First-principles data

With r2SCAN+rVV10, we obtain for a free-standing (001) film of 6 cation layers cut from polar orthorhombic (Pca21) Hf0.5Zr0.5O2 (polar axis c, Hf and Zr in alternate planes, with 2 NH3 taken up on each face per 26 Å² cell, faces named by its polarization as cut) (remark: not checked against measurements; the film left that phase as it relaxed, and what it became depends on the search; sensitive to the arrangement of H) a vacuum level offset ΔE_vac (positive polar face minus negative polar face) of -0.01 eV.
Calculations on H_i near the Al2O3/InAs(001) interface with In termination (0.1 Å into the amorphous Al2O3 from interface 2, the lower cation-terminated (001) face of InAs against Al2O3, bonded to 1 O at charge +1, bonded to 1 O at charge -1) with HSE06 hybrid DFT (remark: one site in one model; one charge is only metastable; includes a wider rearrangement of the stack; the H stays a proton, with its electrons on the stack's own atoms; a charge may be bound only by the small cell; an unsure charge correction; this method missed its lab check) yield a (0/-1) charge transition level above the a-Al2O3 VBM of 2.59 eV and a conduction band minimum of amorphous Al2O3 minus the (0/-1) charge transition level of 2.85 eV.
Calculations on the reaction 1/2 S2(g) → S(surface) on rearranged form of bare C54-TiSi2(001), after adsorbing 5.1 S per nm² (1.57 nm² supercell) with RPBE//r2SCAN+rVV10 (remark: not checked against measurements; a rebuilt layer, which a real surface needn't reach) yield a mean ΔE_rxn from zero up to this coverage of -2.26 eV and a coverage-averaged reaction energy, 3.8 nm⁻² → this coverage of -2.25 eV.
With r2SCAN meta-GGA, we obtain for an O atom (bonded to 1 In and 3 Zn; 2.59 Å from the defect) at interstitial H (charge -1; as H on metal; nearest metals Zn at 1.7 Å, Zn at 1.8 Å, Zn at 2.9 Å, Zn at 2.9 Å and In at 3.1 Å) in amorphous In-Ga-Zn oxide (In:Ga:Zn = 5:1:6) (remark: not checked against measurements; a learned potential made the glass; usually not the lowest form at this charge; without the cell's charged background, about 0.2 eV higher per unit of positive charge; with the core hole its sign may differ) an O 1s binding energy shift in the initial-state approximation, relative to the O mean in the pristine film of -0.55 eV and an initial-state contribution to the O 1s binding energy shift, referenced to the same atom with no defect present of -0.31 eV.
With r2SCAN+rVV10//rev-vdW-DF2, we obtain for the reaction Ni(CH2CHCH2)(Cp)* → Ni(cyclo[CCHCHCHCH])(CH2CHCH2)* + H* on Ni/Si-terminated NiSi(111) precovered with 2.6 Si per nm² (supercell area of 1.16 nm²) (remark: the same calculation in rev-vdW-DF2 missed its lab check on clean surfaces' barriers) a transition-state energy relative to the adsorbed reactant of 1.40 eV and a transition-state energy relative to the gas-phase reactant of -0.60 eV.
Calculations on a Si atom (in C6H15O6Si; bonded to 3 O, and to O of the surface) of the adsorbed product of the step O-Si(OEt)3* + O3 → O-Si(OEt)2(OCHMe-OOOH)* (earlier: Si(OEt)4 binds at O-H and loses OEt as EtOH) on α-cristobalite SiO2(101) with 4.9 Q³ silanols/nm² (adsorbate coverage of 0.61 per nm²) with r2SCAN ΔSCF on r2SCAN+rVV10 geometries (remark: its lab check passed, but had no case like this; the product may have lower forms) yield a BE(Si 2p3/2) relative to E_vac of the surface prior to adsorption (single-line experimental calibration) of 108.68 eV, a ΔBE(Si 2p3/2) vs. the substrate peak of 0.04 eV, an initial-state component of the Si 2p3/2 binding energy shift with respect to the substrate line of 0.09 eV and a Si 2p3/2 core-level shift from the substrate line (final-state part only) of -0.05 eV.
With HSE06 hybrid DFT, we obtain for an As–Be defect pair (As_{N}–Be_{Ga}) in α-GaN (ground-state structure at each charge state q) (remark: not checked against measurements) a defect level E(+1/0) − Ev, hydrostatic strain with ΔV/V₀ = -1.5% of 0.761 eV, a defect level E(+1/0) − Ev, hydrostatic strain with ΔV/V₀ = +1.5% of 0.774 eV, a CTL (+1/0) referenced to the valence band edge, -2% in-plane biaxial strain on (001) of 0.833 eV, a CTL (+1/0) referenced to the valence band edge, +2% in-plane biaxial strain on (001) of 0.622 eV, a Fermi level above EV at which the stable charge state changes between +1 and 0, for the lowest-energy defect orientation at -1% strain under uniaxial stress along [100] of 0.846 eV and a Fermi level above EV at which the stable charge state changes between +1 and 0, for the lowest-energy defect orientation at +1% strain under uniaxial stress along [100] of 0.812 eV.
Calculations on In diffusion via vacancies in Ni3Si in Pm-3m, cubic (starting from In_Ni + V_Ni, lowest-energy pair with In moved to the Si site) with optB86b-vdW on r2SCAN geometries (remark: not checked against measurements; an upper bound; activation energies built on it missed their lab check) yield an activation energy for migration in three dimensions of 1.21 eV and a highest saddle-point energy for solute jumps, relative to the most stable solute–vacancy pair of 0.39 eV.
Calculations on an O atom (in CHO2; bonded to C, and to In of the surface; one of 2 alike) of the adsorbed product of the step OH* + HCOOH → O2CH* + H2O on hydroxylated cubic bixbyite In2O3(111) (3.4 bridging OH/nm²) (adsorbate coverage of 0.56 per nm²) with r2SCAN+rVV10 (remark: the product may have lower forms) yield a bond length d(O-C) of 1.25 Å, an O–In(surf) bond length of 2.21 Å and a height h above the top non-H atom of the adsorbate-free slab of 0.7 Å.
With HSE06 on r2SCAN geometries, we obtain for a Zn atom (bonded to 4 O; 2.02 Å from the defect) at an O vacancy holding one H (charge +1; as H on metal; the missing O was bonded to 1 Ga and 3 Zn; nearest metals Ga at 1.7 Å, Zn at 2.0 Å, Zn at 2.1 Å, Zn at 2.6 Å and Zn at 3.4 Å) in amorphous In-Ga-Zn oxide (In:Ga:Zn = 1:3:6) (remark: such values missed their lab check; a learned potential made the glass) a ⁶⁷Zn quadrupole coupling constant (C_Q) of 33.7 MHz.
With DFT-LDA, we obtain for polar orthorhombic (Pca21) HfO2 with Y on 3.12% of the cation sites and H on 1.56% of the anion sites (stress-free, one quasi-random Hf31YO63H cell) a one third of the trace of the static dielectric tensor at fixed strain of 21.0, an εaa(0) at fixed strain, a being the long axis of 18.8, an ε22^S (static) of 23.0 and a static dielectric constant along the polar c axis at fixed strain of 21.2.
Calculations on Si on Al's site in theta-Al2O3 in C2/m (charge 0, spin 1/2, on the Al site with 4 O at a mean 1.77 Å, about C1 symmetry, nucleus: Al with 6 O at 1.82 to 2.01 Å, 3.28 Å from the atom with the most spin) with r2SCAN on HSE06 geometries (remark: this charge is never the stable one) yield an aluminum-27 nuclear quadrupole coupling eQV_zz/h of -4.94 MHz and an atomic spin population (Voronoi partitioning) of 0.018 electrons.
Calculations on an added O atom (bonded to 3 Ga at 1.91 to 1.93 Å; 1.2 Å into the Al0.25Ga0.75N from the interface at the N face (000-1) of Al0.25Ga0.75N) at an N dangling bond (backed by three Ga) with O in place of the N (charge 0; 1.2 Å into the Al0.25Ga0.75N from the interface at the N face (000-1) of Al0.25Ga0.75N) in a stack of Al2O3/Al0.25Ga0.75N(0001) interface with PBEsol ΔSCF on HSE06 geometries (remark: atoms' shifts narrowly missed their lab check; one small model of the interface; the glass has partly ordered; includes this model's interface dipole) yield an O 1s core-electron binding energy shift (ΔCEBE), zeroed at the interior average of the amorphous Al2O3 film without the defect of -0.05 eV, an initial-state (IS) core-level shift ΔEIS of O 1s, with the mean binding energy inside the defect-free amorphous Al2O3 taken as zero of 0.96 eV and a core-hole screening part of the oxygen 1s XPS peak shift from the mean position inside the defect-free amorphous Al2O3 layer of -1.01 eV.
Calculations on substitutional Tc on the Ti site (Tc_{Ti}) in rutile TiO2 (charge 0, spin 3/2, about D2h symmetry, nucleus: Ti with 6 O at 1.92 to 1.99 Å, 3.57 Å from the atom with the most spin, mean of 4 alike) with r2SCAN on HSE06 geometries yield an atomic spin population (Voronoi partitioning) of 0.022 electrons.
Calculations on the antipolar Pbca phase of HfO2 with Ag substituted on 6.25% of the cation sites and 4.69% of the O sites vacant for charge compensation (σ = 0, single SQS configuration, Hf30Ag2O61) with r2SCAN+rVV10 (remark: not checked against measurements) yield a ΔE vs. Pca2_1 of -15.4 meV per formula unit.
Calculations on 2H-MoS2 (P63/mmc) with Ti on 12.5% of the Mo sites (2.3×10²¹ cm⁻³) (bulk layered crystal, periodic array of neutral dopants, at the undoped r2SCAN+rVV10 lattice, no spin-orbit coupling) with LAK on r2SCAN+rVV10 geometries (remark: not checked against measurements) yield a change in VBM energy due to doping, with the host atom cores as reference of 0.451 eV, a Bloch character retained by the valence band edge of 78 %, a Ti character of the VBM of 14 %, an energy shift of the bottom of the conduction band on doping, with the cores of the host atoms lined up of 0.147 eV, a spectral weight retained by the conduction band edge of 90 % and a fraction of the conduction band edge state on titanium of 1.6 %.
With harmonic transition-state theory on optB88-vdW//rev-vdW-DF2, we obtain for CH3CH2OH* dissociation to CH3CHOH* and H* on the Rh(111) surface at a Cp precoverage of 1.9 nm⁻² (supercell area of 1.57 nm²) (remark: the same calculation in rev-vdW-DF2 missed its lab check on clean surfaces' barriers) a log₁₀ of the forward rate constant kf (s⁻¹) at 200 °C of 6.9, a log₁₀ of the forward rate constant kf (s⁻¹) at 300 °C of 8.0, a log₁₀ of the forward rate constant kf (s⁻¹) at 400 °C of 8.7 and a lg(k_rev/s⁻¹) at 300 °C, site-normalised, unit coverages of 7.1.
Calculations on one F atom replacing one O atom in amorphous In-Zn oxide (In:Zn atomic ratio 5:1) (oxygen site, original nearest neighbors: Zn 2.07 Å, In 2.16 Å, In 2.19 Å, In 2.33 Å) with DD-PBE0 (remark: a learned potential made the glass; not checked against measurements; one site in one model; one of its charges may have a lower form; includes a lasting rearrangement of the glass) yield a (+1/−1) defect level below the bottom of the conduction band of -0.99 eV.
With HSE06 hybrid DFT, we obtain for a S–Y defect pair (S_{O}–Y_{Hf}) in monoclinic HfO2 in P21/c, monoclinic (charge 0, spin 1/2, on the O site with 3 Hf at a mean 2.08 Å, about C1 symmetry, nucleus: Y with 6 O at 2.16 to 2.32 Å and 1 S at 2.90 Å, part of the defect, 2.9 Å from the atom with the most spin) (remark: this charge is never the stable one) an atomic spin population (Voronoi partitioning) of 0.021 electrons, a site-projected net spin of s character (PAW sphere) of 0.001 electrons, a PAW-sphere p spin population of the atom of 0.008 electrons, an integrated d spin density inside the atomic PAW sphere of 0.012 electrons and an atomic f spin population ρf (PAW sphere) of 0.002 electrons.
Calculations on the aqueous cleavage of the W-O bond of WO2(OH)-OWO2OH (a cluster model of WO3) by F⁻ (1 further explicit water, etchant at 1 mol/L, a path on which the metal first binds the new group) with LC-ωPBE-D3(BJ)/SMD//B3LYP-D4 (remark: this method missed its lab check; the change with temperature is unreliable; rough, as its top isn't a saddle; the metal has fewer neighbors than in many solids, so may react far more easily than its film; the metal may hold too few waters; with so few waters the barrier may be far off; ωB97M-V's barriers on metals are below measured ones; forms with a further bridge, which can be much lower, were left out) yield a lg(k/s⁻¹) per bond from Eyring theory at 80 °C and c(etchant) = 1 mol/L of 7.1.
With HISS + transition-state theory with a kT/h prefactor, we obtain for a C DB backed by three Si atoms near the interface of SiO2 with the polar faces of 4H-SiC, interface model 3 (0.8 Å into the 4H-SiC from interface 2, the C face, (000-1), of 4H-SiC against SiO2, total charge 0, reaction: C-H → bare C + H on a nearby anion) (remark: one path at one site in one model; the same calculation in HSE06 missed its lab check) a log10 kf (kf in s⁻¹, ZPE-corrected) at 125 °C of -26.5 and a log10 kf (kf in s⁻¹, ZPE-corrected) at 400 °C of -10.2.
With LAK on r2SCAN geometries, we obtain for a Ga atom (bonded to 4 O; 3.95 Å from the defect) at an O vacancy with one H 2.4 Å away (charge -1; as H on metal; the missing O was bonded to 2 Ga and 1 Zn; the metals nearest to the vacant site are Zn at 1.4 Å, Ga at 1.4 Å, Ga at 2.0 Å, Zn at 3.4 Å and Zn at 3.7 Å) in a-InGaZnO4 cooled at a rate of 3 × 10¹² K/s (remark: such values missed their lab check; a learned potential made the glass; it may ionize in a larger cell; metals trap two of the electrons, and in HSE06 such forms are almost never as stable as charge +1) a C_Q(⁷¹Ga) of -8.9 MHz.
Calculations on Ti at a Si site of the coincidence interface joining the (110) face of tetragonal MoSi2 to the (0001) face of β-Si3N4 (solute coverage 1 atom per 0.53 nm², 3:1 coincidence cell, 29.9° rotation, Si3N4 strained 3.1% and 2.8%) with DFT (PBEsol) (remark: not checked against measurements; an idealized interface, with no sites tried inside the Si3N4) yield a solute segregation energy to the energetically preferred site from a substitutional site in bulk MoSi2 (negative if bound) of -1.69 eV.
With LAK on r2SCAN geometries, we obtain for an O atom (bonded to 1 Ga and 3 Zn at 1.86 to 2.10 Å) in amorphous oxide with a metal composition of In:Ga:Zn = 1:1:4 (quenched sample no. 5, free of defects) (remark: such values missed their lab check; a learned potential made the glass) a C_Q(¹⁷O) of 4.00 MHz.
With DD-RSH-CAM, we obtain for substitutional Pt on the Mo site (Pt_{Mo}) in 3R-MoS2 in R3m, rhombohedral (remark: spin-orbit coupling matters here, and is left out; less sure for a partly filled d or f shell) a (0/−1) defect level above the top of the valence band of 0.55 eV and a (0/−1) defect level below the bottom of the conduction band of 0.77 eV.
With binary-encounter-Bethe (BEB) theory on G0W0 levels//ωB97X-D3(BJ), we obtain for gaseous Ni(MeCp)(allyl) (name: (allyl)(methylcyclopentadienyl)nickel) (remark: not checked against measurements) an electron-impact TICS at 8 eV of 0.144 Å², an electron-impact TICS at 10 eV of 1.05 Å², an electron-impact TICS at 12 eV of 2.26 Å², an electron-impact TICS at 15 eV of 4.96 Å², an electron-impact TICS at 20 eV of 10.5 Å² and an electron-impact TICS at 30 eV of 18.7 Å².
With r2SCAN meta-GGA, we obtain for a F–F defect pair (F_{i}–F_{i}) in fluorite CaF2 (ground-state structure at each charge state q) (remark: not checked against measurements) a relaxation volume in charge state 0 of 14.9 Å³.
With HSE06 on r2SCAN geometries, we obtain for a Ga atom (bonded to 4 O; 3.20 Å from the defect) at interstitial H (charge -1; as a hydroxyl; nearest metals Ga at 2.5 Å, Ga at 2.5 Å, Ga at 2.7 Å, Ga at 3.2 Å and Ga at 3.2 Å) in amorphous Ga2O3 (remark: such values missed their lab check; a learned potential made the glass; metals trap two of the electrons) a C_Q(⁷¹Ga) of -16.6 MHz.
Calculations on dissolved Be in Au in Fm-3m with PBEsol on r2SCAN geometries (remark: the same calculation in r2SCAN missed its lab check on differences between solutes) yield an activation energy for vacancy-mediated diffusion at equilibrium, referenced to the most stable site of 0.76 eV.
Calculations on gaseous CoCp(PF3)⁺ (quartet, cation of: (cyclopentadienyl)(trifluorophosphine)cobalt) with B2GP-PLYP-D3(BJ)//ωB97X-D3(BJ) (remark: the doublet is spin-contaminated, so the true gap may differ much; a ground state's spin is unsure) yield an Eel(doublet) − Eel(quartet) of 0.10 eV.
Calculations on the band of the symmetric C-H stretch of CH2 bonded to C and Ir (one mode per cell) at the reacting site after the step ZnEt* → Zn* + Et* (earlier: ZnEt2 dissociates at its bond to Et) on clean Ir(111) (1.0 nm² surface cell) with DFT (PBEsol) (remark: not checked against measurements; the product may have lower forms) yield an absolute IR intensity A per cell (E-field perpendicular to the surface) of 0.9 km/mol.
Calculations on the Ge-Ge bond of the germanium cluster model GeH(GeH3)2-GeH3 undergoing oxidation by H2O2 plus HCl in aqueous solution (microsolvated by 3 additional waters, 1 M etchant with its components preassociated, oxidation in a single step) with LC-ωPBE-D3(BJ)/SMD//B3LYP-D4 (remark: this method missed its lab check; the change with temperature is unreliable; ωB97M-V's barriers for Ge and SiGe are far above those from measured etch rates) yield a log10(k_Eyring/s⁻¹) per bond at 80 °C with 1 mol/L pre-associated etchant of -15.0.